First-principles data

At the revPBE level, Cs4NBr (space group P-43m) (remark: without LO-TO splitting) shows an ω_max(Γ) of 226 cm^-1. At the PET-OMAD-S (machine-learned potential) level, ZrMoSi4 (space group Cmme) shows a lowest zone-centre optic mode frequency (negative when imaginary) of 103.1 cm^-1.